| Formula | Space group | Case | Theory | Remark | Result |
|---|---|---|---|---|---|
| Ti<sub>2</sub>CrO<sub>5</sub> | Cmcm, No. 63 | - | r²SCAN+U | - | free energy of adsorbed OH 0.21 eV; overpotential of oxygen evolution 0.87 V; free energy of the step from OH to O 1.08 eV; distance from 1.6 eV of the free energy of the step from OH to O 0.52 eV |
| NaHf4N5 | I4/m | - | r²SCAN | - | formation energy -1.7 eV/atom |
| Nb3W(PO4)6 | R3 | - | r²SCAN+rVV10 | - | volume 14 Å³/atom |
| Ta<sub>3</sub>Y<sub>2</sub>Ge<sub>4</sub> | Pnma, No. 62 | - | r²SCAN | - | volume 19 Å³/atom |
| (10-11) TaLaSi<sub>3</sub> surface | P6<sub>3</sub>/mmc, No. 194 | - | r²SCAN | - | surface energy 1.6 J/m2 |
| Fe8Co2Ga | C2/m | (112) surface | r²SCAN | - | work function 4.8 eV |
| (101) Pt<sub>4</sub>BaAs<sub>6</sub> surface | C2/c, No. 15 | - | r²SCAN | may be polar | surface energy 1.2 J/m2 |
| AuHf12Sn3O32 | P1 | - | r²SCAN | - | formation energy -3.1 eV/atom |